Simulation summary

AlIn2GaTe3Se [Immm] / optB86b-vdW (remark: doubtful: it includes the strain energy of another functional's geometry) / mixing energy relative to In₃GaTe₃Se and Al₃GaTe₃Se in the Immm structure 20.82 meV per atom